* gaseous NiO2, name: nickel dioxide: G0W0@ωB97X-D3(BJ)//ωB97X-D3(BJ) (remark: not checked against measurements; a ground state's spin is unsure) binding energy of occupied level 1, counted from the highest, with levels of like energy grouped 11.1 eV, binding energy of occupied level 2, counted from the highest, with levels of like energy grouped 11.7 eV, binding energy of occupied level 3, counted from the highest, with levels of like energy grouped 11.8 eV, binding energy of occupied level 4, counted from the highest, with levels of like energy grouped 12.1 eV, binding energy of occupied level 5, counted from the highest, with levels of like energy grouped 12.3 eV, binding energy of occupied level 6, counted from the highest, with levels of like energy grouped 12.3 eV
* gaseous ZrCpH3, name: (cyclopentadienyl)trihydridozirconium: G0W0@ωB97X-D3(BJ)//ωB97X-D3(BJ) (remark: not checked against measurements) binding energy of occupied level 1, counted from the highest, with levels of like energy grouped 9.8 eV, binding energy of occupied level 2, counted from the highest, with levels of like energy grouped 10.0 eV, binding energy of occupied level 3, counted from the highest, with levels of like energy grouped 10.4 eV, binding energy of occupied level 4, counted from the highest, with levels of like energy grouped 13.8 eV, binding energy of occupied level 5, counted from the highest, with levels of like energy grouped 13.9 eV, binding energy of occupied level 6, counted from the highest, with levels of like energy grouped 14.4 eV
* gaseous MoCl5(py), name: pentachloro(pyridine)molybdenum: G0W0@ωB97X-D3(BJ)//ωB97X-D3(BJ) (remark: not checked against measurements) binding energy of occupied level 1, counted from the highest, with levels of like energy grouped 9.0 eV, binding energy of occupied level 2, counted from the highest, with levels of like energy grouped 10.3 eV, binding energy of occupied level 3, counted from the highest, with levels of like energy grouped 10.5 eV, binding energy of occupied level 4, counted from the highest, with levels of like energy grouped 10.8 eV, binding energy of occupied level 5, counted from the highest, with levels of like energy grouped 10.9 eV, binding energy of occupied level 6, counted from the highest, with levels of like energy grouped 11.2 eV
* gaseous Ir(EtCp)(C2H4)2, name: (ethylcyclopentadienyl)bis(ethylene)iridium: G0W0@ωB97X-D3(BJ)//ωB97X-D3(BJ) (remark: not checked against measurements) binding energy of occupied level 1, counted from the highest, with levels of like energy grouped 7.4 eV, binding energy of occupied level 2, counted from the highest, with levels of like energy grouped 7.7 eV, binding energy of occupied level 3, counted from the highest, with levels of like energy grouped 8.0 eV, binding energy of occupied level 4, counted from the highest, with levels of like energy grouped 8.9 eV, binding energy of occupied level 5, counted from the highest, with levels of like energy grouped 9.0 eV, binding energy of occupied level 6, counted from the highest, with levels of like energy grouped 10.3 eV
* gaseous GeCl2(OMe2), name: dichloro(dimethyl ether)germanium: G0W0@ωB97X-D3(BJ)//ωB97X-D3(BJ) binding energy of occupied level 1, counted from the highest, with levels of like energy grouped 9.5 eV, binding energy of occupied level 2, counted from the highest, with levels of like energy grouped 10.7 eV, binding energy of occupied level 3, counted from the highest, with levels of like energy grouped 11.1 eV, binding energy of occupied level 4, counted from the highest, with levels of like energy grouped 11.4 eV, binding energy of occupied level 5, counted from the highest, with levels of like energy grouped 11.9 eV, binding energy of occupied level 6, counted from the highest, with levels of like energy grouped 12.0 eV
* gaseous SnMe(NH2)3, name: triamido(methyl)tin: G0W0@ωB97X-D3(BJ)//ωB97X-D3(BJ) binding energy of occupied level 1, counted from the highest, with levels of like energy grouped 9.2 eV
* gaseous Sc(SMe)3, name: tris(methanethiolato)scandium: G0W0@ωB97X-D3(BJ)//ωB97X-D3(BJ) (remark: not checked against measurements) binding energy of occupied level 1, counted from the highest, with levels of like energy grouped 9.1 eV, binding energy of occupied level 2, counted from the highest, with levels of like energy grouped 9.6 eV, binding energy of occupied level 3, counted from the highest, with levels of like energy grouped 9.8 eV, binding energy of occupied level 4, counted from the highest, with levels of like energy grouped 10.1 eV, binding energy of occupied level 5, counted from the highest, with levels of like energy grouped 12.5 eV, binding energy of occupied level 6, counted from the highest, with levels of like energy grouped 12.9 eV
* gaseous CBr2I, name: dibromoiodomethyl radical: G0W0@ωB97X-D3(BJ)//ωB97X-D3(BJ) (remark: not checked against measurements) binding energy of occupied level 1, counted from the highest, with levels of like energy grouped 8.1 eV, binding energy of occupied level 2, counted from the highest, with levels of like energy grouped 10.0 eV, binding energy of occupied level 3, counted from the highest, with levels of like energy grouped 10.2 eV, binding energy of occupied level 4, counted from the highest, with levels of like energy grouped 10.6 eV, binding energy of occupied level 5, counted from the highest, with levels of like energy grouped 11.0 eV, binding energy of occupied level 6, counted from the highest, with levels of like energy grouped 11.2 eV
* gaseous Me-amd, name: the neutral radical of the N,N'-dimethylacetamidinato ligand: G0W0@ωB97X-D3(BJ)//ωB97X-D3(BJ) (remark: not checked against measurements) binding energy of occupied level 1, counted from the highest, with levels of like energy grouped 9.4 eV, binding energy of occupied level 2, counted from the highest, with levels of like energy grouped 9.7 eV, binding energy of occupied level 3, counted from the highest, with levels of like energy grouped 10.0 eV, binding energy of occupied level 4, counted from the highest, with levels of like energy grouped 10.5 eV, binding energy of occupied level 5, counted from the highest, with levels of like energy grouped 10.9 eV, binding energy of occupied level 6, counted from the highest, with levels of like energy grouped 12.0 eV
* gaseous Hf(OH), name: hydroxohafnium: G0W0@ωB97X-D3(BJ)//ωB97X-D3(BJ) (remark: not checked against measurements) binding energy of occupied level 1, counted from the highest, with levels of like energy grouped 6.2 eV, binding energy of occupied level 2, counted from the highest, with levels of like energy grouped 6.6 eV, binding energy of occupied level 3, counted from the highest, with levels of like energy grouped 7.2 eV, binding energy of occupied level 4, counted from the highest, with levels of like energy grouped 12.5 eV, binding energy of occupied level 5, counted from the highest, with levels of like energy grouped 17.4 eV, binding energy of occupied level 6, counted from the highest, with levels of like energy grouped 30.4 eV
* gaseous CF3C≡CF, name: tetrafluoropropyne: G0W0@ωB97X-D3(BJ)//ωB97X-D3(BJ) binding energy of occupied level 1, counted from the highest, with levels of like energy grouped 12.1 eV, binding energy of occupied level 2, counted from the highest, with levels of like energy grouped 15.5 eV, binding energy of occupied level 3, counted from the highest, with levels of like energy grouped 15.6 eV, binding energy of occupied level 4, counted from the highest, with levels of like energy grouped 16.2 eV, binding energy of occupied level 5, counted from the highest, with levels of like energy grouped 17.2 eV, binding energy of occupied level 6, counted from the highest, with levels of like energy grouped 19.0 eV
* gaseous HfCp(NH2)2, name: diamido(cyclopentadienyl)hafnium: G0W0@ωB97X-D3(BJ)//ωB97X-D3(BJ) (remark: not checked against measurements) binding energy of occupied level 1, counted from the highest, with levels of like energy grouped 5.7 eV, binding energy of occupied level 2, counted from the highest, with levels of like energy grouped 9.0 eV, binding energy of occupied level 3, counted from the highest, with levels of like energy grouped 9.2 eV, binding energy of occupied level 4, counted from the highest, with levels of like energy grouped 9.2 eV, binding energy of occupied level 5, counted from the highest, with levels of like energy grouped 12.3 eV, binding energy of occupied level 6, counted from the highest, with levels of like energy grouped 13.1 eV
* gaseous LaEtCl2, name: dichloro(ethyl)lanthanum: G0W0@ωB97X-D3(BJ)//ωB97X-D3(BJ) (remark: not checked against measurements) binding energy of occupied level 1, counted from the highest, with levels of like energy grouped 8.7 eV, binding energy of occupied level 2, counted from the highest, with levels of like energy grouped 11.0 eV, binding energy of occupied level 3, counted from the highest, with levels of like energy grouped 11.3 eV, binding energy of occupied level 4, counted from the highest, with levels of like energy grouped 11.8 eV, binding energy of occupied level 5, counted from the highest, with levels of like energy grouped 13.0 eV, binding energy of occupied level 6, counted from the highest, with levels of like energy grouped 13.7 eV
* gaseous Se(iPr), name: isopropylselenium: G0W0@ωB97X-D3(BJ)//ωB97X-D3(BJ) (remark: not checked against measurements) binding energy of occupied level 1, counted from the highest, with levels of like energy grouped 8.5 eV, binding energy of occupied level 2, counted from the highest, with levels of like energy grouped 9.0 eV, binding energy of occupied level 3, counted from the highest, with levels of like energy grouped 10.0 eV, binding energy of occupied level 4, counted from the highest, with levels of like energy grouped 11.0 eV, binding energy of occupied level 5, counted from the highest, with levels of like energy grouped 11.3 eV, binding energy of occupied level 6, counted from the highest, with levels of like energy grouped 12.8 eV
* gaseous AsMe2(iPr), name: isopropyldimethylarsine: G0W0@ωB97X-D3(BJ)//ωB97X-D3(BJ) binding energy of occupied level 1, counted from the highest, with levels of like energy grouped 8.6 eV, binding energy of occupied level 2, counted from the highest, with levels of like energy grouped 10.3 eV, binding energy of occupied level 3, counted from the highest, with levels of like energy grouped 11.0 eV, binding energy of occupied level 4, counted from the highest, with levels of like energy grouped 12.3 eV, binding energy of occupied level 5, counted from the highest, with levels of like energy grouped 13.6 eV, binding energy of occupied level 6, counted from the highest, with levels of like energy grouped 14.0 eV
* gaseous In(NCO)3, name: tris(isocyanato)indium: G0W0@ωB97X-D3(BJ)//ωB97X-D3(BJ) binding energy of occupied level 1, counted from the highest, with levels of like energy grouped 11.6 eV